According to HSE06@PBE, ordered Ba0.5Sr0.5Hf0.5Zr0.5O3 (F-43m) has a calculated smallest direct gap of 5.222 eV. According to TASK, Hf1 O2 (P42/nmc) (+1% uniaxial strain along [001]) has a calculated smallest direct gap of 6.093 eV. Measurements on unstrained Hf1 O2 (phase not stated) find a smallest direct gap of 5.9 eV. At the HSE06@PBE level, an isolated sheet of ordered HfSnTe0.5S1.5Se2 shows a calculated smallest direct gap of 0.574 eV. At the HSE06 level, ordered Zr0.5Ti0.5S1.5Se0.5 (P3m1) shows a calculated smallest direct gap of 0.957 eV.